Calculated properties

SrNiAuZn2 (Cmcm)
functional: DFT-r2SCAN
average distance from Ni to its 5 nearest neighbors: 2.452 Å

Ni2Ge3O8 (C2/m)
functional: DFT-HSE06
average distance from Ni to its 5 nearest neighbors: 2.046 Å